r2SCAN run on Sc3LuS4F4 in I4mm, (110)-plane biaxial strain: +2.25%, cell clamped out of plane finished: mean distance to the nearest neighbour = 2.454 Å, shortest distance from Sc to its first shell of neighbours = 2.310 Å, longest distance from Sc to its first shell of neighbours = 2.434 Å
PBEsol run on AgTiZr2 in P4/mmm, at the lattice parameters of Zr2TiCu finished: mean distance to the nearest neighbour = 2.889 Å, mean distance from the Ag site to its 12 nearest neighbours = 2.972 Å
r2SCAN run on WS in I4_1md, at the lattice parameters of NbS finished: mean distance to the nearest neighbour = 2.510 Å, mean distance from the W site to its 6 nearest neighbours = 2.526 Å
r2SCAN run on Sc5C3N in P6_3mc, [0001], [1-100] shear strain component = +1.5% finished: mean distance to the nearest neighbour = 2.136 Å, shortest distance from Sc to its first shell of neighbours = 2.058 Å, longest distance from Sc to its first shell of neighbours = 2.322 Å
r2SCAN run on ScYN2 in Pmmn, (001)-plane biaxial strain: +1.5%, cell clamped out of plane finished: mean distance to the nearest neighbour = 2.328 Å, shortest distance from Sc to its first shell of neighbours = 2.287 Å, longest distance from Sc to its first shell of neighbours = 2.404 Å
PBEsol run on AlAu2Ti in Fm-3m, at the lattice parameters of TiAu2In finished: mean distance to the nearest neighbour = 2.841 Å, mean distance from the Al site to its 8 nearest neighbours = 2.841 Å
r2SCAN run on Ga5P4As in Imm2, at the lattice parameters of Al5P4As finished: mean distance to the nearest neighbour = 2.375 Å, mean distance from the Ga site to its 4 nearest neighbours = 2.387 Å
r2SCAN run on TaTe4 in P4/mcc, +1.6% uniaxial strain along [001], other dimensions held finished: mean distance to the nearest neighbour = 2.899 Å, shortest distance from Ta to its first shell of neighbours = 2.899 Å, longest distance from Ta to its first shell of neighbours = 2.899 Å
r2SCAN run on TaSnSe2 in P-6m2, -2.25% uniaxial strain along [1-100], other dimensions held finished: mean distance to the nearest neighbour = 2.663 Å, shortest distance from Ta to its first shell of neighbours = 2.568 Å, longest distance from Ta to its first shell of neighbours = 2.583 Å
r2SCAN run on GaPtGe in F-43m, at the lattice parameters of CoGaGe finished: mean distance to the nearest neighbour = 2.418 Å, mean distance from the Pt site to its 8 nearest neighbours = 2.418 Å
PBEsol run on TeS in P1, (001)-plane biaxial strain: -3%, cell clamped out of plane finished: mean distance to the nearest neighbour = 2.397 Å, shortest distance from Te to its first shell of neighbours = 2.531 Å, longest distance from Te to its first shell of neighbours = 2.577 Å
r2SCAN run on Zn3TeS2 in I2_12_12_1, (001)-plane biaxial strain: +3%, cell clamped out of plane finished: mean distance to the nearest neighbour = 2.481 Å, shortest distance from Zn to its first shell of neighbours = 2.430 Å, longest distance from Zn to its first shell of neighbours = 2.681 Å
r2SCAN run on Ni2Ru2GeSi in P4mm, at the lattice parameters of Pt2Ni2GeSi finished: mean distance to the nearest neighbour = 2.374 Å, mean distance from the Ru site to its 13 nearest neighbours = 2.808 Å
r2SCAN run on CuPt5Zn2 in I4/mmm, at the lattice parameters of Mg2Pt5Cu finished: mean distance to the nearest neighbour = 2.743 Å, mean distance from the Zn site to its 12 nearest neighbours = 2.758 Å
PBEsol run on Pt4S7Te in R3m, at the lattice parameters of Mo4S7Te finished: mean distance to the nearest neighbour = 2.364 Å, mean distance from the Pt site to its first shell of neighbours = 2.349 Å
PBEsol run on CaBe2PAs in I4mm, on the lattice of SrBe2PAs finished: mean distance to the nearest neighbour = 2.446 Å, mean distance from the Ca site to its 20 nearest neighbours = 3.466 Å
HSE06 run on GaMg2AgO4 in I-42m, [001], [100] shear strain component = +3.38% finished: mean distance to the nearest neighbour = 1.942 Å, shortest distance from O to its first shell of neighbours = 1.849 Å, longest distance from O to its first shell of neighbours = 2.003 Å
r2SCAN run on Na2YBiTe4 in P2/m, +2% biaxial strain in the (100) plane, other dimensions held finished: mean distance to the nearest neighbour = 3.178 Å, shortest distance from Na to its first shell of neighbours = 3.302 Å, longest distance from Na to its first shell of neighbours = 3.353 Å
HSE06 run on ZnHg2MgTe4 in P-4m2, at the lattice parameters of CdHg2ZnTe4 finished: mean distance to the nearest neighbour = 2.775 Å, mean distance from the Mg site to its 4 nearest neighbours = 2.801 Å
PBEsol run on Cr2MnSe4 in P-1, (001)-plane biaxial strain: -3%, cell clamped out of plane finished: mean distance to the nearest neighbour = 2.453 Å, shortest distance from Mn to its first shell of neighbours = 2.493 Å, longest distance from Mn to its first shell of neighbours = 2.573 Å
r2SCAN run on Ga2AuZnBa in Imm2, at the lattice parameters of BaMgAuGa2 finished: mean distance to the nearest neighbour = 2.846 Å, mean distance from the Zn site to its 4 nearest neighbours = 2.690 Å
r2SCAN run on AuBa2 in P-3m1, [11-20], [0001] shear strain component = +3% finished: mean distance to the nearest neighbour = 3.262 Å, shortest distance from Au to its first shell of neighbours = 3.262 Å, longest distance from Au to its first shell of neighbours = 3.276 Å
r2SCAN run on Pb3GeS3Se in Pmmm, at the lattice parameters of SnPb3S3Se finished: mean distance to the nearest neighbour = 2.949 Å, mean distance from the Ge site to its 6 nearest neighbours = 2.923 Å
PBEsol run on V2SrO6 in C2/m, at the lattice parameters of BaV2O6 finished: mean distance to the nearest neighbour = 1.813 Å, mean distance from the Sr site to its 6 nearest neighbours = 2.561 Å
r2SCAN run on B2NP in R3m, (0001)-plane biaxial strain: +1.5%, cell clamped out of plane finished: mean distance to the nearest neighbour = 1.698 Å, shortest distance from N to its first shell of neighbours = 1.533 Å, longest distance from N to its first shell of neighbours = 1.784 Å
r2SCAN run on BiAgCaSr in F-43m, at the lattice parameters of SrCaAgSb finished: mean distance to the nearest neighbour = 3.354 Å, mean distance from the Bi site to its 8 nearest neighbours = 3.354 Å
r2SCAN run on ZrZn2Ga in I4/mmm, on the lattice of ZrAu2Ga finished: mean distance to the nearest neighbour = 2.915 Å, mean distance from the Zn site to its 12 nearest neighbours = 2.955 Å
HSE06 run on AgAcOS in P4/nmm, at the lattice parameters of AcAgOSe finished: mean distance to the nearest neighbour = 2.603 Å, mean distance from the S site to its 4 nearest neighbours = 2.727 Å
r2SCAN+D3(BJ) run on Zr3S3Se2Te in P3m1, (0001)-plane biaxial strain: -2.4%, cell clamped out of plane finished: mean distance to the nearest neighbour = 2.623 Å, shortest distance from Se to its first shell of neighbours = 2.637 Å, longest distance from Se to its first shell of neighbours = 2.680 Å
PBEsol run on MgY3 in Pm-3m, at the lattice parameters of Y3Al finished: mean distance to the nearest neighbour = 3.333 Å, mean distance from the Mg site to its 12 nearest neighbours = 3.333 Å
r2SCAN run on CdLiTeI in R3m, at the lattice parameters of LiMgTeI finished: mean distance to the nearest neighbour = 2.751 Å, mean distance from the Cd site to its 4 nearest neighbours = 2.819 Å
r2SCAN run on SnAg2BeTe4 in I-42m, [100], [001] shear strain component = +0.75% finished: mean distance to the nearest neighbour = 2.597 Å, shortest distance from Ag to its first shell of neighbours = 2.769 Å, longest distance from Ag to its first shell of neighbours = 2.771 Å